When a (001)-oriented LaNiBN surface in P4/nmm (7.5-Å-thick slab) is calculated with r²SCAN, the average DOS within approximately ±0.2 eV of the Fermi level is 0.593 states/eV per atom. We ran r²SCAN on tetrataenite (FeNi) and found that its average DOS within approximately ±0.2 eV of the Fermi level is 0.557 states/eV per atom, its mean Fermi speed is 5.481 10⁵ m/s, its spin polarisation near the Fermi level is -52.32 % and its largest on-site spin moment is 2.886 μB. Measurements on Fe0.5Ni0.5 (alloy, Fm-3m) find an ordered moment of 2.6 μB (for Fe, neutron diffraction and magnetometry). When a nanosheet of NbWMoS6 in Cm (number of layers: 1) is calculated with PBE+D3(BJ), the average DOS within approximately ±0.2 eV of the Fermi level is 0.376 states/eV per atom. We ran PBE+D3 on a (111)-oriented Al3Ag surface in Pm-3m (7.0-Å-thick slab) and found that its average DOS within approximately ±0.2 eV of the Fermi level is 0.372 states/eV per atom. We ran PBE+SOC on a (100)-oriented tetragonal HfH2 surface (5.2-Å-thick slab) and found that its average DOS within approximately ±0.2 eV of the Fermi level is 0.316 states/eV per atom. When a nanosheet of MoSeTe in Pnma (number of layers: 1) is calculated with LDA (remark: doubtful), the average DOS within approximately ±0.2 eV of the Fermi level is 0.187 states/eV per atom. When a (110)-oriented full-Heusler Ni2MnSn surface (6.3-Å-thick slab) is calculated with GGA-PBEsol, the average DOS within approximately ±0.2 eV of the Fermi level is 0.598 states/eV per atom, the spin polarisation near the Fermi level is -14.96 % and the largest on-site spin moment is 3.656 μB. We ran r²SCAN on BiRuO3 in R3c and found that its average DOS within approximately ±0.2 eV of the Fermi level is 0.638 states/eV per atom. We ran GGA-PBEsol on a (110) film of GeNiSi (about 8 Å thick, with Ti for the outermost Si) and found that its average DOS within approximately ±0.2 eV of the Fermi level is 0.556 states/eV per atom. When a (110)-oriented CsCl-type TiCo surface (4.2-Å-thick slab) is calculated with GGA-PBE, the average DOS within approximately ±0.2 eV of the Fermi level is 0.936 states/eV per atom and the largest on-site spin moment is 0.000 μB. When a (110)-oriented Pt surface in Fm-3m (4.2-Å-thick slab) is calculated with RPBE+SOC, the average DOS within approximately ±0.2 eV of the Fermi level is 1.863 states/eV per atom. We ran vdW-DF-cx on TiOBr in Pmmn and found that its average DOS within approximately ±0.2 eV of the Fermi level is 0.534 states/eV per atom. We ran GGA-PBE on W2Mo in C2/m and found that its average DOS within approximately ±0.2 eV of the Fermi level is 0.512 states/eV per atom. We ran GGA-PBE on a (100)-oriented CoSbO4 surface in I-4m2 (5.9-Å-thick slab) and found that its average DOS within approximately ±0.2 eV of the Fermi level is 0.410 states/eV per atom. When a (100)-oriented BaSi surface in Cmcm (12.3-Å-thick slab) is calculated with BLYP, the average DOS within approximately ±0.2 eV of the Fermi level is 0.619 states/eV per atom. We ran GGA-PBE on a (110)-oriented Hf2Pd surface in I4/mmm (6.9-Å-thick slab) and found that its average DOS within approximately ±0.2 eV of the Fermi level is 1.142 states/eV per atom. We ran r²SCAN on a (111) film of Al (about 12 Å thick, with In for the outermost Al) and found that its average DOS within approximately ±0.2 eV of the Fermi level is 0.432 states/eV per atom. When a (0001)-oriented Fe2Mn surface in P-3m1 (6.0-Å-thick slab) is calculated with PW91 (remark: not the ground state), the average DOS within approximately ±0.2 eV of the Fermi level is 1.745 states/eV per atom and the largest on-site spin moment is 0.000 μB. When a (100)-oriented LaNiBP surface in P4/nmm (6.0-Å-thick slab) is calculated with GGA-PBEsol, the average DOS within approximately ±0.2 eV of the Fermi level is 0.577 states/eV per atom. We ran optB88-vdW on the (11-20) surface of AuNiSb2 in P-3m1 (6.3 Å film) (remark: doubtful) and found that its average DOS within approximately ±0.2 eV of the Fermi level is 0.604 states/eV per atom. When a (010)-oriented HfWO4 surface in Cmmm (10.4-Å-thick slab) is calculated with GGA-PBE, the average DOS within approximately ±0.2 eV of the Fermi level is 0.673 states/eV per atom. We ran GGA-PBEsol on the (10-10) surface of In3AsSb2 in P-3m1 (3.5 Å film) (remark: doubtful) and found that its average DOS within approximately ±0.2 eV of the Fermi level is 0.444 states/eV per atom. When VSSe in P63mc is calculated with PBE+D3(BJ), the average DOS within approximately ±0.2 eV of the Fermi level is 0.785 states/eV per atom. When AgIn in P-6m2 is calculated with GGA-PBEsol, the average DOS within approximately ±0.2 eV of the Fermi level is 0.283 states/eV per atom and the mean Fermi speed is 11.26 10⁵ m/s.